Simulation summary

Compound, Case, Theory, Remark, Result
amorphous InGaZnO4 of low density (4.75 g/cm³), "Ga atom (bonded to 4 O; 3.33 Å from the defect) at an O vacancy (charge 0; the missing O was bonded to 2 In, 1 Ga and 1 Zn; nearest metals Zn at 1.8 Å, Ga at 1.9 Å, In at 2.6 Å, In at 2.6 Å and Ga at 3.3 Å)", DFT (r2SCAN), such values missed their lab check; a learned potential made the glass, ⁷¹Ga NMR quadrupolar coupling parameter C_Q -20.7 MHz; η (EFG) 0.22
amorphous Ga2O3 (a-Ga2O3), "Ga atom (bonded to 6 O; to 5 O without the defect; 3.84 Å from the defect) at an O vacancy holding one H (charge -1; as H on metal; the missing O was bonded to 3 Ga; nearest metals Ga at 1.7 Å, Ga at 1.9 Å, Ga at 2.2 Å, Ga at 2.7 Å and Ga at 3.2 Å)", LAK on r2SCAN geometries, "such values missed their lab check; a learned potential made the glass; metals trap two of the electrons, and in HSE06 such forms are almost never as stable as charge +1", ⁷¹Ga NMR quadrupolar coupling parameter C_Q 29.0 MHz